First-principles data

formula  symmetry  system  theory  result
CuMgNiSb  F-43m  -  r2SCAN meta-GGA  energy of formation -0.06 eV/atom
As4Ca3  Pbam  -  r2SCAN meta-GGA  density 4.07 g/cm³; energy above competing phases 72 meV/atom; cohesive energy 3.57 eV/atom; states at Fermi level 0.15 per eV per atom
Co2I3Cl  I41/acd  -  a test of r2SCAN+rVV10's magnetic order (no splitting calculated)  mean altermagnetic splitting in HSE06 0.000 eV
Li5GaO4  Pmmn  start: r²SCAN  GW (G0W0 from r2SCAN)  calculated band gap 7.06 eV
AuMg3  P6_3/mmc  -  r2SCAN meta-GGA  energy of formation -0.41 eV/atom
CaLaMn2O6  P21/m  -  r2SCAN meta-GGA  energy of formation -2.84 eV/atom
AgNaSe2Sn  P-3m1  -  HSEsol  largest atomic moment 0.15 μB; magnetisation 0.02 T
NiO8RuSr4  Cmmm  -  r2SCAN+U  net moment 0.29 μB/atom